1. Fm-3m TiN(100) on Fd-3m C(111): r2SCAN+rVV10 with HSE06 band edges (remark: this method failed a lab check: a barrier's change between two metals on one substrate) n-type Schottky barrier 4.04 eV, p-type Schottky barrier 1.27 eV
2. Fm-3m Al(111) on R-3m Ca2PI(0001): r2SCAN+rVV10 shortest interatomic distance across the interface 3.43 Å, interface dipole (ID) 0.295 eV